Formula  Space group  System  Method  Remark  Net spin on all the Ga atoms [electrons]  Net spin on all the In atoms [electrons]  Net spin on all the O atoms [electrons]  Net spin on all the Zn atoms [electrons]
IGZO  P2/m  Vac_In, row-ordered Ga/Zn, charge state 0, S = 1/2, In site with 6 O neighbors at an average distance of 2.19 Å, approximately C1 symmetry  DD-PBE0 on HSE06 geometries  the state is in doubt  0.00  0.00  1.00  0.00